Task: estimate the DFT-PBEsol result for SrFeNO2 (space group P4/mmm, tetragonal) (-1% (001) biaxial strain).
Answer: density of electronic states g(E) within roughly 0.2 eV on either side of the Fermi level 0.413 states/eV per atom, spin polarization near the Fermi level 7.85 % and maximum spin magnetic moment on a single atom 2.304 μB

Task: estimate the PW91 result for TaOS (space group Cmmm, orthorhombic).
Answer: density of electronic states g(E) within roughly 0.2 eV on either side of the Fermi level 0.481 states/eV per atom

Task: estimate the vdW-DF2 result for NiTi2 (space group Fm-3m).
Answer: density of electronic states g(E) within roughly 0.2 eV on either side of the Fermi level 1.856 states/eV per atom and average Fermi velocity 1.873 10⁵ m/s

Q: What does DFT-PBE give for TiCr2Ge6 (titanium chromium germanide) (space group C222, orthorhombic)?
A: The density of electronic states g(E) within roughly 0.2 eV on either side of the Fermi level is 0.383 states/eV per atom, the spin polarization near the Fermi level is -9.79 % and the maximum spin magnetic moment on a single atom is 1.140 μB.

Q: What does DFT-PBE give for In3NPAs (space group P3m1, trigonal) (+4.5% biaxial strain in (0001), no Poisson relaxation)?
A: The density of electronic states g(E) within roughly 0.2 eV on either side of the Fermi level is 0.111 states/eV per atom and the average in-plane normal stress (+ tensile, − compressive) is 5.100 GPa.

Q: What does DFT-r2SCAN give for ZrTi2CrC4 (zirconium titanium chromium carbide) (space group C2/m, monoclinic)?
A: The density of electronic states g(E) within roughly 0.2 eV on either side of the Fermi level is 0.286 states/eV per atom, the spin polarization near the Fermi level is 50.34 % and the maximum spin magnetic moment on a single atom is 2.042 μB.

Q: What does DFT-PBEsol give for the Ni-Ag-Cu-Sn compound Ni4AgCuSn2 (space group R-3m, rhombohedral) (-1.5% (10-10) biaxial strain)?
A: The density of electronic states g(E) within roughly 0.2 eV on either side of the Fermi level is 0.600 states/eV per atom.

Task: estimate the DFT (LDA) result for the Ga-Ni-Al compound GaNi2Al (space group Fm-3m, cubic).
Answer: density of electronic states g(E) within roughly 0.2 eV on either side of the Fermi level 0.414 states/eV per atom and average Fermi velocity 7.338 10⁵ m/s